Simulation summary

Q: What does r²SCAN+rVV10 give for RbPbInCl6 (P-31c)?
A: The E_f is -1.64 eV per atom.

Task: estimate the r²SCAN result for tetragonal Sc2NbNi9 (P4/mmm).
Answer: E_f -0.36 eV per atom

Q: What does r²SCAN+rVV10 give for triclinic C10H17Cl4N3V (P-1)?
A: The E_f is -0.29 eV per atom.

Task: estimate the r²SCAN result for monoclinic PdGeAs4 (P21/c).
Answer: E_f -0.12 eV per atom

Task: estimate the r²SCAN+rVV10 result for triclinic NiIn2Se4 (P1).
Answer: E_f -0.53 eV per atom

Task: estimate the r²SCAN+U result for triclinic CaLaFeVO6 (P1).
Answer: E_f -2.88 eV per atom

Q: What does r²SCAN+rVV10 give for monoclinic KPuBr5 (C2/c)?
A: The E_f is -1.67 eV per atom.

Task: estimate the r²SCAN+rVV10 result for K2GeTe3 (P-1).
Answer: E_f -0.74 eV per atom

Task: estimate the r²SCAN+rVV10 result for Ba5TeSe4 (Immm).
Answer: E_f -2.33 eV per atom

Q: What does r²SCAN give for orthorhombic Cu2FeGeS4 (Pmn21)?
A: The E_f is -0.46 eV per atom.

Q: What does r²SCAN give for trigonal SmPu2O6 (P-3m1)?
A: The E_f is -3.50 eV per atom.

Task: estimate the r²SCAN result for cubic MoGa12 (Im-3m).
Answer: E_f -0.04 eV per atom